Simulation summary

Task: estimate the EAM (force field) result for Ti$_5$Mo (110) (P$\bar{1}$, No. 2) (5.3-Å-thick slab).
Answer: surface energy 1.59 J/m2

Q: What does PET-MAD-S 1.6 (machine-learned potential) give for Ti$_4$N$_3$ (100) (I4/mmm, No. 139) (10.4-Å-thick slab)?
A: The surface energy is 1.88 J/m2.

Task: estimate the MACE-MPA-0 (machine-learned potential) result for rock salt SnSe (110) (6.3-Å-thick slab).
Answer: surface energy 0.42 J/m2

Q: What does DFT-LDA give for Y$_2$ZnSn (100) (P2$_1$/m, No. 11) (11.2-Å-thick slab) (remark: doubtful: it includes the strain energy of another functional's geometry)?
A: The surface energy is 1.33 J/m2.

Q: What does PET-OMat-S (machine-learned potential) give for TaFe$_4$Al$_3$ (110) (P4/mmm, No. 123) (6.2-Å-thick slab)?
A: The surface energy is 2.11 J/m2.

Task: estimate the hybrid DFT (HSE06) result for Zr$_2$Se (11$\bar{2}$0) (P6$_3$/mmc, No. 194) (3.5-Å-thick slab) (remark: doubtful: it includes the strain energy of another functional's geometry).
Answer: surface energy 1.47 J/m2

Q: What does hybrid DFT (HSE06) give for Mn$_4$AlC$_2$As (11$\bar{2}$0) (P$\bar{6}$m2, No. 187) (4.4-Å-thick slab) (remark: doubtful: it includes the strain energy of another functional's geometry)?
A: The surface energy is 1.44 J/m2.

Task: estimate the PET-OMat-S (machine-learned potential) result for Hf$_2$CrN$_3$ (001) (Immm, No. 71) (9.2-Å-thick slab).
Answer: surface energy 2.25 J/m2

Q: What does DFT (r2SCAN) give for the (11-20) surface of Y2CS (P63/mmc) (7.3 Å film)?
A: The surface energy is 1.50 J/m2.

Q: What does hybrid DFT (HSE06) give for the (100) surface of YPdBC (P4/nmm) (9.3 Å film) (remark: doubtful: it includes the strain energy of another functional's geometry)?
A: The surface energy is 1.83 J/m2.

Q: What does PET-OMat-S (machine-learned potential) give for TiRhSi (100) (Pnma, No. 62) (12.4-Å-thick slab)?
A: The surface energy is 2.26 J/m2.

Q: What does vdW-DF2 give for La$_8$AgGa$_2$ (010) (C2/m, No. 12) (7.7-Å-thick slab) (remark: doubtful: it includes the strain energy of another functional's geometry)?
A: The surface energy is 0.75 J/m2.

Task: estimate the DFT (r2SCAN) result for RuPt$_5$Pd$_4$ (110) (P4/mmm, No. 123) (7.7-Å-thick slab).
Answer: surface energy 2.07 J/m2

Q: What does PET-OMat-S (machine-learned potential) give for Sc$_8$InS$_4$ (101) (I4/m, No. 87) (10.3-Å-thick slab)?
A: The surface energy is 1.13 J/m2.

Task: estimate the hybrid DFT (HSE06) result for Co$_5$Pd$_3$ (11$\bar{2}$0) (P3m1, No. 156) (5.2-Å-thick slab) (remark: doubtful: it includes the strain energy of another functional's geometry).
Answer: surface energy 1.60 J/m2

Task: estimate the rev-vdW-DF2 result for YNbSn (100) (P4/nmm, No. 129) (8.3-Å-thick slab) (remark: doubtful: it includes the strain energy of another functional's geometry).
Answer: surface energy 1.52 J/m2

Task: estimate the DFT (PBEsol) result for Nb$_2$RuTe$_4$ (110) (C2/m, No. 12) (10.6-Å-thick slab).
Answer: surface energy 0.85 J/m2

Q: What does PET-OMat-S (machine-learned potential) give for BaCaZnBi$_2$ (100) (Cmc2$_1$, No. 36) (4.8-Å-thick slab)?
A: The surface energy is 0.49 J/m2.

Task: estimate the hybrid DFT (HSE06) result for Ni$_2$As (111) (Fm$\bar{3}$m, No. 225) (15.6-Å-thick slab) (remark: doubtful: it includes the strain energy of another functional's geometry).
Answer: surface energy 0.82 J/m2

Task: estimate the DFT-LDA result for Ta$_3$V (110) (Fm$\bar{3}$m, No. 225) (6.8-Å-thick slab).
Answer: surface energy 2.88 J/m2

Q: What does MACE-MPA-0 (machine-learned potential) give for Ba$_2$Ag (110) (I4/mmm, No. 139) (11.5-Å-thick slab)?
A: The surface energy is 0.30 J/m2.

Task: estimate the SevenNet-l3i5 (machine-learned potential) result for VCoNi$_2$Si$_5$ (100) (Imm2, No. 44) (7.6-Å-thick slab).
Answer: surface energy 1.60 J/m2

Task: estimate the DFT (r2SCAN) result for Sc$_2$PdAu (110) (P4/mmm, No. 123) (9.4-Å-thick slab).
Answer: surface energy 1.27 J/m2

Task: estimate the mBEEF result for CsRbCd$_2$P$_2$ (11$\bar{2}$0) (P$\bar{3}$m1, No. 164) (11.0-Å-thick slab) (remark: doubtful: it includes the strain energy of another functional's geometry).
Answer: surface energy 0.38 J/m2